Calculated properties

triclinic C₃Ge₂Si₃Sn₄ (space group P1)
functional: GAM
mean atomic volume: 20.5 A^3/atom

cubic NbW₃ (space group Pm3̄n)
functional: PBEsol+DMFT
largest local d moment surviving at long times in the paramagnet: 0.089 Bohr magnetons
max. d-shell μ_inst: 1.709 Bohr magnetons
quasiparticle mass enhancement: 1.028